{"formula": "Be12Pd", "sg": "I4/mmm", "case": "neutral H interstitial, 52-atom cell, Be-rich", "xc": "SevenNet-0 (machine-learned potential)", "defect formation energy [eV]": 0.30}
{"formula": "TiPtCuAl", "sg": "F4̄3m", "case": "neutral Hᵢ, 32-atom supercell, referenced to the pure elements", "xc": "hybrid DFT (HSE06)", "remark": "doubtful: it includes the strain energy of another functional's geometry", "defect formation energy [eV]": 0.71}
{"formula": "Ir₃Rh", "sg": "P4/mmm", "case": "neutral Vac_Ir (next to 8 Ir and 4 Rh), 32-atom supercell, Ir-rich conditions", "xc": "DFT (PBEsol)", "defect formation energy [eV]": 1.85}
{"formula": "Sr3LaPd4", "sg": "P4/mmm", "case": "neutral Sr interstitial, 32-atom cell, from the pure elements", "xc": "DFT (PBEsol)", "remark": "doubtful", "defect formation energy [eV]": 2.98}
{"formula": "Y2Pt4InGa3", "sg": "P-4m2", "case": "neutral Y-on-Ga antisite (8-fold site), 30-atom cell, from the pure elements", "xc": "r²SCAN+SOC", "remark": "doubtful: it includes the strain energy of another functional's geometry", "defect formation energy [eV]": 0.08}
{"formula": "ScIr₂NiB", "sg": "P4/mmm", "case": "neutral Vac_B, 30-atom supercell, referenced to the pure elements", "xc": "DFT (r2SCAN)", "defect formation energy [eV]": 0.55}
{"formula": "NbWMoS₆", "sg": "P3m1", "case": "neutral Nb_Mo, 36-atom supercell, referenced to the pure elements", "xc": "rev-vdW-DF2", "remark": "doubtful: it includes the strain energy of another functional's geometry", "defect formation energy [eV]": -0.62}
{"formula": "SrAuBi", "sg": "P6₃mc", "case": "neutral Vac_Bi, 24-atom supercell, referenced to the pure elements", "xc": "hybrid DFT (HSE06)", "remark": "doubtful: it includes the strain energy of another functional's geometry", "defect formation energy [eV]": 1.96}
{"formula": "Y2Ir3PdGa4", "sg": "P-4m2", "case": "neutral Ga vacancy (site 1 of 3), 30-atom cell, from the pure elements", "xc": "hybrid DFT (HSE06)", "remark": "doubtful: it includes the strain energy of another functional's geometry", "defect formation energy [eV]": 1.51}
{"formula": "TiPt₃S₈", "sg": "P3̄m1", "case": "neutral Vac_S (site 2 of 4), 48-atom supercell, referenced to the pure elements", "xc": "rVV10", "defect formation energy [eV]": 1.89}
{"formula": "Pb₇S₃Se₃Te", "sg": "Cm", "case": "neutral Te_Pb (site 3 of 7), 42-atom supercell, referenced to the pure elements", "xc": "r²SCAN+SOC", "remark": "doubtful: it includes the strain energy of another functional's geometry", "defect formation energy [eV]": 1.96}
{"formula": "TiSi₄C₅", "sg": "Cm", "case": "neutral Vac_Si (site 4 of 4), 30-atom supercell, referenced to the pure elements", "xc": "DFT (PBEsol)", "remark": "doubtful", "defect formation energy [eV]": 7.96}